crystal & case & functional & remark & distance from the Zn atom to its nearest neighbour, P (charge 0) [Å] & displacement of the Zn atom from the lattice site (charge 0) [Å] & distance from the Zn atom to its nearest neighbour, P (charge -1) [Å] & displacement of the Zn atom from the lattice site (charge -1) [Å] \\
\hline
cubic aluminum monophosphide & $\mathrm{Zn_{Al}}$ & DD-RSH-CAM & this charge state isn't settled & 2.38 & 0.04 & 2.40 & 0.00 \\